C (0001) (P6₃/mmc)/Mg₃Sb₂ (101̄1) (P3̄m1) by r2SCAN+rVV10 with HSE06 band edges (remark: this method failed a lab check: a barrier's change between two metals on one substrate) → Schottky barrier Φn 0.751 eV, Schottky barrier Φp -0.233 eV